Computed values

Compound	Space group	System	Method	Remark	Surface energy [J/m2]
AlCu4Sc5	P4/mmm	(110)-oriented surface, 9.1 Å slab	HSE06	doubtful: it includes the strain energy of another functional's geometry	1.40
Al5CoRh4	P4/mmm	(101)-oriented surface, 11.6 Å slab	LDA	doubtful: it includes the strain energy of another functional's geometry	3.15
L12 NbRu3	-	(311)-oriented surface, 7.0 Å slab	PET-MAD-S 1.6 (machine-learned potential)	-	2.83
LaPdSn2	Cmcm	(100)-oriented surface, 9.0 Å slab	PBEsol	-	1.04
CGe11	C2	(100)-oriented surface, 8.1 Å slab	WC	doubtful: it includes the strain energy of another functional's geometry	0.67
GeNi3Si	P-6m2	(11-20)-oriented surface, 5.7 Å slab	mBEEF	doubtful: it includes the strain energy of another functional's geometry	1.66
V2Al3	P4132	(001) surface, 8.3 Å film	r2SCAN	-	1.81
Cs2PdS2	Cmc21	(100) surface, 7.4 Å film	PET-OMAD-S (machine-learned potential)	-	0.58
O2Sb3Sr6	I4/mmm	(101)-oriented surface, 9.7 Å slab	r2SCAN	-	0.58
Pd2Te	I4/mmm	(001)-oriented surface, 16.5 Å slab	PBEsol	-	1.37
ordered Mg0.4Zn0.6Te	I-4m2	(100)-oriented surface, 6.6 Å slab	r2SCAN	-	0.36
CoIr4Ru4	I4/mmm	(100)-oriented surface, 8.0 Å slab	HSE06	doubtful: it includes the strain energy of another functional's geometry	2.68
Ag2ScY3	P4/mmm	(101)-oriented surface, 17.0 Å slab	PET-OMat-S (machine-learned potential)	-	0.97
ordered In0.5Ga1.5NAs	P3m1	(11-20)-oriented surface, 7.2 Å slab	PBEsol	doubtful: the cells may differ in a second way, such as a distortion that only some of them made, so their differences needn't come from the stated change	-0.01
SnYbZn	P63mc	(11-20)-oriented surface, 9.2 Å slab	r2SCAN	-	1.07
Si6TaVW	Fmm2	(010)-oriented surface, 15.8 Å slab	r2SCAN	-	2.17